r²SCAN+U+rVV10 predicts that MnHgNaCl₅ (space group C2/c, monoclinic) has a Neel temperature of 4.8 K, a mean field temperature of 6.7 K, a Curie Weiss temperature of -6.7 K, a magnon bandwidth of 0.81 meV, a fastest magnon speed of 0.51 km/s and a slowest magnon speed of 0.18 km/s.
r²SCAN+rVV10 shifted to the HSE06 gap gives SrCsAsCl₆ (space group P312, trigonal) an onset of direct absorption at 1 per μm of 4.61 eV, a calculated onset above band gap of 0.09 eV, an onset of direct absorption at 10 per μm of 4.64 eV, a direct absorption at 589 nm of 0.00 per μm and an efficiency of an ideal solar cell 0.5 μm thick by direct absorption of 0.0 %.
r²SCAN predicts that InAcLi₂S₄ (space group I4̄2m, tetragonal) has an electron density of states mass of 1.7 m_e, an effective density of conduction states at 300 K of 5.6e+19 per cm³, a distance to the next conduction band of 0.55 eV, a hole mass of 0.90 m_e, a hole density of states mass of 0.98 m_e and an effective density of valence states at 300 K of 2.4e+19 per cm³.
r²SCAN gives AlNi₂La (space group R3̄m, rhombohedral) a states at the Fermi level per eV per atom of its element (La 5d) of 0.62, a states at the Fermi level per eV per atom of its element (La 4f) of 0.087, a states at the Fermi level per eV per atom of its element (Ni 3d) of 0.44 and a states at the Fermi level per eV per atom of its element (Al 3p) of 0.60.